Simulation summary

compound  case  functional  remark  solute segregation energy, referenced to a substitutional site in bulk Mo (negative values favour segregation) [eV]
Ar impurity at the Sigma 3 (112) symmetric tilt boundary about [1-10] in bcc Mo  substituting on the most open Mo site, one solute atom per 0.73 nm²  r2SCAN meta-GGA  this method missed its lab check  -0.20